Calculated properties

| crystal | symmetry | system | method | remark | result |
|---|---|---|---|---|---|
| HO$_{2}$⁻-mediated cleavage of the Si-N bond of the silicon nitride cluster model Si(NH$_{2}$)$_{2}$(OH)-NH$_{2}$ in water, the O-O bond of HO$_{2}$⁻ staying intact | - | with 3 extra explicit water molecules and 1 M etchant, via an associative route | ωB97M-V/SMD//B3LYP-D4 | this method missed its lab check; ωB97M-V's Si-N barriers are far below those from measured etch rates | contribution of the gas-phase electronic energy to Δ‡G at T = 25 °C -58.4 kJ/mol; continuum solvation contribution to ΔG‡ at 25 °C 35.1 kJ/mol; zero-point energy contribution to the Gibbs free energy of activation at 25 °C 10.3 kJ/mol; ΔH$_{therm}$ contribution to ΔG‡(25 °C) -1.6 kJ/mol; ΔG‡ − ΔH‡ at 25 °C (entropic term, −TΔS‡) 52.8 kJ/mol |
| hafnon (hafnium silicate) | - | Si–Si complex (SiHf–SiHf), charge +2, spin 1, about C1 symmetry, nucleus: Si with 4 O at 1.60 to 1.71 Å, part of the defect, 7.06 Å from the atom with the most spin | r2SCAN on HSE06 geometries | the isotropic part lacks core polarization | ²⁹Si a$_{iso}$ -0.01 MHz; axial component b of the ²⁹Si hyperfine tensor (A∥ = a + 2b) -0.05 MHz |
| amorphous SiO$_{2}$ surface model (OH coverage = 4.1 nm⁻²) | - | band of the bend of OH bonded to Si (the highest in wavenumber of 3 such; one mode per cell) at the reacting site before the step O-H* + SiMe3(OEt) → O-SiMe2(OEt)* + CH4, lateral cell size 1.5 nm² | r2SCAN+rVV10 | such values missed their lab check in r2SCAN+rVV10; one small patch, and a learned potential made the glass | wave number (harmonic) 1142 1/cm; vibrational wavenumber in the harmonic approximation with hydrogen exchanged for deuterium 856 1/cm |
| oxygen interstitial near the heterointerface of an amorphous La$_{2}$O$_{3}$ film on amorphous SiO$_{2}$ | - | 4.4 Å into the amorphous La2O3 from interface 1, bonded to 2 La + 1 Si at charge +2, bonded to 2 La + 1 Si at charge -2, Fermi level at the VBM of amorphous La2O3, against O2 molecules | r2SCAN | one site in one model; includes a wider rearrangement of the stack; the defect moves or rebonds away from this site; not checked against measurements | ΔE$_{f}$, charge state -1 1.23 eV |
| amorphous In-Ga mixed oxide with a molar In-to-Ga ratio of 3:1 | - | In atom (bonded to 6 O and 1 H; to 6 O without the defect; 2.32 Å from the defect) at interstitial H (charge -1; as H on metal; nearest metals In at 1.8 Å, In at 2.3 Å, Ga at 2.4 Å, Ga at 2.6 Å and Ga at 2.9 Å) | r2SCAN | such values missed their lab check, which had only other elements; a learned potential made the glass; it may ionize in a larger cell; usually not the lowest form at this charge | C_Q(¹¹⁵In) 248 MHz; quadrupolar asymmetry 0.36 |
| disilicon dinitride oxide (Si$_{2}$N$_{2}$O) | Cmc2$_{1}$, no. 36 | Sc replacing Si (ScSi), charge 0, spin 1/2, about C1 symmetry, nucleus: Si with 1 O at 1.61 Å and 3 N at 1.71 to 1.75 Å, 1.75 Å from the atom with the most spin | r2SCAN on HSE06 geometries | - | net unpaired spin inside the atomic Voronoi polyhedron -0.007 electrons |
| reaction Pt(CH3)3(Cp)* → Pt(CH3)2(Cp)* + CH3* on Si-terminated PtSi(011) (axes b < a < c) precovered with 15.8 Si per nm² | - | simulation cell of 1.58 nm² in the surface plane | harmonic transition-state theory on optB88-vdW//rev-vdW-DF2 | the same calculation in rev-vdW-DF2 missed its lab check on clean surfaces' barriers; the surface itself rearranges; the search may have missed a lower arrangement of the layer; may be too fast, as any rise to the separated fragments isn't counted | log10 k$_{fwd}$ (s⁻¹) at 200 °C 4.3; log10 k$_{fwd}$ (s⁻¹) at 300 °C 5.8; log10 k$_{fwd}$ (s⁻¹) at 400 °C 6.9; log10 of the reactive sticking coefficient at 300 °C -5.8 |
| amorphous In-Ga mixed oxide with a molar In-to-Ga ratio of 1:2 | - | O atom (bonded to 1 In and 2 Ga at 1.86 to 2.13 Å), quenched structure 3, no defects | r2SCAN with semicore states | such values missed their lab check; a learned potential made the glass | NQCC C_Q for ¹⁷O 2.18 MHz |
| gaseous B(vinyl)Cl2 | - | name: dichloro(vinyl)borane | binary-encounter-Bethe (BEB) theory on G0W0 levels//ωB97X-D3(BJ) | not checked against measurements | total EI cross section (12 eV) 0.169 Å²; total EI cross section (15 eV) 1.67 Å²; total EI cross section (20 eV) 4.82 Å²; total EI cross section (30 eV) 9.31 Å²; total EI cross section (50 eV) 12.9 Å²; total EI cross section (70 eV) 13.5 Å² |
| amorphous Ga-Zn mixed oxide with a molar Ga-to-Zn ratio of 1:1 | - | Zn atom (neighbours O at 1.91, 1.94 and 2.03 Å; H at 1.64 Å; nearest metal Zn at 2.99 Å; 1.64 Å from the defect) at an O vacancy with one H 4.0 Å away (charge -1; as H on metal; the missing O was bonded to 2 Ga and 2 Zn; the metals nearest to the vacant site are Ga at 1.3 Å, Zn at 1.8 Å, Zn at 2.1 Å, Zn at 3.2 Å and Zn at 3.4 Å) | r2SCAN | such values missed their lab check; a learned potential made the glass; metals trap two of the electrons | zinc-67 quadrupolar coupling C_Q 16.4 MHz; quadrupolar asymmetry 0.82 |
| amorphous 1:2:1 indium-gallium-zinc oxide | - | Ga atom (bonded to 5 O; 3.95 Å from the defect) at an O vacancy holding one H (charge +1; as H on metal; the missing O was bonded to 1 In and 2 Ga; nearest metals Ga at 1.8 Å, Ga at 2.2 Å, In at 3.3 Å, In at 3.4 Å and Ga at 3.5 Å) | r2SCAN | such values missed their lab check; a learned potential made the glass | quadrupole interaction constant C_Q of the ⁷¹Ga nucleus 17.5 MHz; quadrupolar asymmetry 0.76 |
| β-Si3N4(0001) with 6.0 NH2 and 6.0 NH per nm² | - | band of the scissor of NH2 bonded to Hf and Si (2 modes per cell) at the reacting site after the step N-H* + N-HfCl3* → (N)2HfCl2* + HCl (earlier: HfCl4 binds at N-H and loses Cl as HCl), 1.5 nm² cell | r2SCAN+rVV10 | not checked against measurements; the product may have lower forms | infrared intensity per cell for polarization perpendicular to the surface 45 km/mol |
| the reaction Ir(CH2CHCH2)2* → Ir(CH2CHCH2)* + CH2CHCH2* on Ir(100) | - | - | harmonic transition-state theory on rev-vdW-DF2 | this method missed its lab check on barriers; close to its periodic image, so may depend on the cell's size; an earlier saddle may be higher | log10 k$_{fwd}$ (s⁻¹) at 200 °C 9.8; log10 k$_{fwd}$ (s⁻¹) at 300 °C 10.2; log10 k$_{fwd}$ (s⁻¹) at 400 °C 10.6; log₁₀(k_−1/s⁻¹), reverse step, per site with θ = 1 for each reacting adsorbate, T = 300 °C 8.2 |
| wet-chemical oxidation of the Si-H bond in SiH$_{3}$-H with an aqueous H$_{2}$SO$_{5}$ solution | - | microsolvated by 3 additional waters, 1 M etchant with its components preassociated, oxidation in a single step | LC-ωPBE-D3(BJ)/SMD//B3LYP-D4 | this method missed its lab check; the change with temperature is unreliable; B3LYP-D4 and ωB97M-V disagree, so the saddle may be misplaced | per-bond log10 TST rate (rate in s⁻¹) for 1 M preassociated etchant at T = 80 °C -14.0; per-bond log10 TST rate (rate in s⁻¹) for 1 M preassociated etchant at T = 130 °C -11.5 |
| amorphous 2:3:1 indium-gallium-zinc oxide | - | In atom (with a share of the trapped electrons; neighbours O at 2.16, 2.16, 2.26 and 2.54 Å; nearest metal Ga at 2.67 Å; 1.78 Å from the defect) at an O vacancy holding one H (charge -1; as H on metal; the missing O was bonded to 1 In and 2 Ga; nearest metals In at 1.8 Å, Ga at 1.8 Å, Ga at 2.4 Å, Zn at 2.8 Å and In at 2.9 Å) | r2SCAN | not checked against measurements; a learned potential made the glass; metals trap two of the electrons, and in HSE06 such forms are almost never as stable as charge +1; without the cell's charged background, about 0.2 eV higher per unit of positive charge; with the core hole its sign may differ | initial-state In 1s core-level shift (CLS) from the mean In binding energy in the defect-free film 0.57 eV; initial-state In 1s core-level shift (CLS) from the same atom's binding energy in the pristine structure 0.26 eV |
| O$_{2}$(ads) → 2 O(ads) on the Ru(0001) surface with a preadsorbed hfac coverage of 1.3 nm⁻² | - | 1.59 nm² cell, hfac: hexafluoroacetylacetonate | RPBE//rev-vdW-DF2 | no saddle was found on the path; the top lies below the separated reactants or products | peak energy of the proposed pathway relative to the adsorbed products at infinite separation 3.87 eV |